Computed values

Compound & Space group & Functional & Remark & Mixing enthalpy with respect to Fm$\bar{3}$m CoSi$_{2}$ and Fm$\bar{3}$m RhSi$_{2}$ [meV atom⁻¹] \\
\hline
CoRhSi4 & P4/mmm & RPA@r²SCAN & doubtful: the cell and its end members may not have kept one structure & -8.015 \\